Calculated properties

optB88-vdW gives ZrSc₇Si (space group Fmm2) (remark: doubtful: it includes the strain energy of another functional's geometry) an energy relative to the composition-weighted average of Sc₈Si and Zr₈Si in their I4/mmm forms of -1.138 meV/atom.